| Compound | System | Method | Remark | Segregation energy at the most stable site, relative to the most stable site in bulk Mo (negative = bound) [eV] |
|---|---|---|---|---|
| B-doped Σ7 (321)[-111] symmetric tilt grain boundary of bcc Mo | 1.08 solute atoms per nm² | r2SCAN | this method missed its lab check | -2.86 |